Rh2Mg3La2 (C2/m)
functional: r2SCAN meta-GGA
remark: metallic, and in good metals electrons carry most of the heat
bulk over shear modulus: 2.90
longitudinal sound speed: 3.95 km/s
transverse sound speed: 1.92 km/s
mean sound speed: 2.16 km/s
Debye temperature: 226 K
minimum lattice thermal conductivity: 0.54 W/(m K)

CuPtSr6 (P-31c)
functional: r2SCAN meta-GGA
remark: metallic, and in good metals electrons carry most of the heat
bulk over shear modulus: 1.82
longitudinal sound speed: 2.89 km/s
transverse sound speed: 1.63 km/s
mean sound speed: 1.81 km/s
Debye temperature: 153 K
minimum lattice thermal conductivity: 0.28 W/(m K)